Simulation summary

A free-standing (11-20) nanofilm (thickness 1.2 nm) of trigonal Ni-Al compound Ni2Al3 (No. 164) (6-atomic-layer-thick film) was studied in r2SCAN, where its N(EF) equals 0.331 states/(eV atom). Within PBEsol + non-self-consistent spin-orbit coupling on rescaled r2SCAN geometries, a free-standing (010) nanofilm (thickness 1.73 nm) of orthorhombic zirconium disilicide (ZrSi2) (No. 63) (11 atomic layers, Si termination top and bottom, bulk-truncated d12(Si–Zr) = 2.14 Å) is found to have a N(EF) of 0.487 states/(eV atom). Random substitution of aluminum by palladium in cubic scandium trialuminide (Al3Sc) (No. 221) (2.9 defects per 100 lattice sites, i.e. 4% of the Al sublattice) was studied in LDA on PBEsol geometries, where its N(EF) equals 0.33 states/(eV atom). Within RPBE on rescaled r2SCAN geometries, a free-standing 1.19 nm thick (101) film of MoSi2 (I4/mmm) (12 atomic layers, both faces Si-terminated and cut 0.99 Å above the next Mo layer, with 7.4 Cl atoms/nm² adsorbed in an ordered layer on the top face) is found to have a DOS at EF per conductor atom of 0.252 states/(eV atom). Random substitution of nickel by chlorine in cubic nickel monoaluminide (NiAl) (No. 221) (6.1 defects per 100 lattice sites, i.e. 12% of the Ni sublattice) was studied in r2SCAN on PBEsol geometries (remark: many defects may have changed form on relaxing), where its N(EF) equals 0.32 states/(eV atom). Randomly placed Nb atoms on Ir sites in Ir (Fm-3m) (5.8 per 100 lattice sites) was studied in r2SCAN on PBEsol geometries, where its N(EF) equals 0.81 states/(eV atom). Randomly placed Sn atoms on Si sites in CoSi2 (Fm-3m) (12.1 per 100 lattice sites, or 18% of the Si sites) was studied in PBEsol, where its N(EF) equals 0.36 states/(eV atom). Within r2SCAN on PBEsol geometries, chemical (antisite) disorder in orthorhombic dicobalt silicide (Co2Si) (No. 62) (chemical long-range order 0.74 (1 ordered, 0 random), spin-polarized from a ferromagnetic start) (remark: any ferromagnetism of this host is weak, and may not be real; this functional tends to overestimate metals' moments) is found to have a N(EF) of 0.55 states/(eV atom) and a total energy per atom referenced to the perfect lattice of 0.113 eV/atom. Within PBEsol + non-self-consistent spin-orbit coupling on rescaled r2SCAN geometries, a free-standing (112) nanofilm (thickness 1.13 nm) of tetragonal niobium monoarsenide (NbAs) (No. 109) (10 atomic planes, different top and bottom terminations (top: Nb), ordered array of 3.2 H adatoms per nm² on the upper surface) (remark: functionals differ widely on its moments) is found to have a DOS at EF per conductor atom of 0.629 states/(eV atom). A free-standing 0.79 nm thick (10-10) film of NbSi2 (P6222) (11 atomic layers, both faces Si-terminated and cut 0.66 Å above the next Si layer) was studied in r2SCAN, where its N(EF) equals 0.446 states/(eV atom). Randomly placed I atoms on Al sites in Al (Fm-3m) (5.8 per 100 lattice sites) was studied in PBEsol (remark: the lattice partly rebuilt itself on relaxing; a cell changed shape, which a film might not allow), where its N(EF) equals 0.41 states/(eV atom). Within r2SCAN on PBEsol geometries, randomly placed Pd atoms on W sites in W (Im-3m) (12.0 per 100 lattice sites) is found to have a N(EF) of 0.59 states/(eV atom).